{"formula": "MoS2Te2Zr", "sg": "P3m1", "case": "neutral missing sulfur atom (next to 3 Zr), 24-atom cell", "xc": "r2SCAN-L", "electronic density of states near the Fermi level (within about 0.4 eV) [states/eV per atom]": 0.376}
{"formula": "SiTa2", "sg": "I4/mcm", "xc": "optB88-vdW", "electronic density of states near the Fermi level (within about 0.4 eV) [states/eV per atom]": 0.603}
{"formula": "LaCo4Al", "sg": "P-6m2", "case": "Sr substituting for La, 1 in 6", "xc": "r2SCAN meta-GGA", "electronic density of states near the Fermi level (within about 0.4 eV) [states/eV per atom]": 0.841, "spin polarization near the Fermi level [%]": -49.52, "M_tot per cell [μ_B]": 32.09, "maximum site-projected spin moment [μ_B]": 1.839}
{"formula": "Co4HfNb2V5", "sg": "I4/mmm", "xc": "DFT (PBEsol)", "electronic density of states near the Fermi level (within about 0.4 eV) [states/eV per atom]": 1.209, "spin polarization near the Fermi level [%]": 20.17, "maximum site-projected spin moment [μ_B]": 1.399, "mixing enthalpy with respect to P4/mmm V3NbCo2 and P4/mmm Hf3NbCo2 [meV per atom]": 1.076}
{"formula": "O6Ta3W", "sg": "R3", "case": "vanadium-for-tantalum substitution (site 3 of 3), 1 in 12", "xc": "HSEsol", "remark": "doubtful: the cells may differ in a second way, such as a distortion that only some of them made, so their differences needn't come from the stated change", "electronic density of states near the Fermi level (within about 0.4 eV) [states/eV per atom]": 0.088}
{"formula": "Co2HfIn2Ni2Zr", "sg": "P-4m2", "xc": "BEEF-vdW", "electronic density of states near the Fermi level (within about 0.4 eV) [states/eV per atom]": 0.765, "spin polarization near the Fermi level [%]": -13.36, "maximum site-projected spin moment [μ_B]": 0.874}
{"formula": "CGaTi2 MAX phase", "sg": "P6_3/mmc", "case": "tungsten-for-gallium substitution, 1 in 8", "xc": "HSEsol", "electronic density of states near the Fermi level (within about 0.4 eV) [states/eV per atom]": 0.392}
{"formula": "La2Ni4GeSb3", "sg": "P-4m2", "case": "Bi substituting for Sb (4-fold site), 1 in 12", "xc": "r2SCAN meta-GGA", "electronic density of states near the Fermi level (within about 0.4 eV) [states/eV per atom]": 0.522}
{"formula": "Au2Nb", "sg": "P6/mmm", "case": "tin-for-niobium substitution, 1 in 9", "xc": "r2SCAN+SOC", "electronic density of states near the Fermi level (within about 0.4 eV) [states/eV per atom]": 0.448}
{"formula": "CuPt5", "sg": "P4/mmm", "case": "neutral missing copper atom, 24-atom cell", "xc": "HISS", "electronic density of states near the Fermi level (within about 0.4 eV) [states/eV per atom]": 0.904}
{"formula": "Ag4In5", "sg": "C2/m", "case": "Pb substituting for In (10-fold site), 1 in 15", "xc": "HSE06 hybrid DFT", "electronic density of states near the Fermi level (within about 0.4 eV) [states/eV per atom]": 0.278}
{"formula": "Cu4PdTa", "sg": "F-43m", "case": "platinum-for-palladium substitution, 1 in 4", "xc": "HSE06 hybrid DFT", "electronic density of states near the Fermi level (within about 0.4 eV) [states/eV per atom]": 0.352}
{"formula": "Pd5Sr4Zn3", "sg": "P-6m2", "xc": "r2SCAN+SOC", "electronic density of states near the Fermi level (within about 0.4 eV) [states/eV per atom]": 0.366}
{"formula": "CoIn6", "sg": "P4/mmm", "xc": "DFT (PBEsol)", "electronic density of states near the Fermi level (within about 0.4 eV) [states/eV per atom]": 0.579}
{"formula": "GaNi4Zn3", "sg": "Pmma", "xc": "HSEsol", "electronic density of states near the Fermi level (within about 0.4 eV) [states/eV per atom]": 0.269}
{"formula": "Mo14TaW", "sg": "P4/mmm", "case": "neutral tantalum antisite on the molybdenum site (site 2 of 5), 32-atom cell", "xc": "DFT (PBEsol)", "electronic density of states near the Fermi level (within about 0.4 eV) [states/eV per atom]": 0.556}
{"formula": "MnV3", "sg": "Pm-3n", "case": "neutral missing vanadium atom, 32-atom cell", "xc": "DFT (PBEsol)", "electronic density of states near the Fermi level (within about 0.4 eV) [states/eV per atom]": 1.099}
{"formula": "NZnZr6", "sg": "P-1", "case": "niobium-for-zirconium substitution (13-fold site), 1 in 18", "xc": "optB88-vdW", "electronic density of states near the Fermi level (within about 0.4 eV) [states/eV per atom]": 0.874}
{"formula": "Ta4Te10W", "sg": "Cm", "case": "neutral missing tellurium atom (site 10 of 10), 45-atom cell", "xc": "mBEEF", "electronic density of states near the Fermi level (within about 0.4 eV) [states/eV per atom]": 0.687}
{"formula": "HfZrCSb", "sg": "P-3m1", "xc": "HSE06 hybrid DFT", "electronic density of states near the Fermi level (within about 0.4 eV) [states/eV per atom]": 0.403}
{"formula": "AlGeY", "sg": "I4/mmm", "case": "hafnium-for-yttrium substitution, 1 in 10", "xc": "DFT-LDA", "electronic density of states near the Fermi level (within about 0.4 eV) [states/eV per atom]": 0.441}
{"formula": "Co2SiY5", "sg": "Fmmm", "xc": "HSEsol", "remark": "doubtful: the cell isn't fully relaxed", "electronic density of states near the Fermi level (within about 0.4 eV) [states/eV per atom]": 0.663}
{"formula": "C5MoTiZr3", "sg": "Cm", "case": "neutral missing carbon atom (site 5 of 5), 30-atom cell", "xc": "HSEsol", "electronic density of states near the Fermi level (within about 0.4 eV) [states/eV per atom]": 0.169}
{"formula": "ScSe7Y4", "sg": "Cm", "case": "neutral scandium antisite on the yttrium site (site 2 of 4), 36-atom cell", "xc": "r2SCAN+D3(BJ)-ATM", "electronic density of states near the Fermi level (within about 0.4 eV) [states/eV per atom]": 0.231}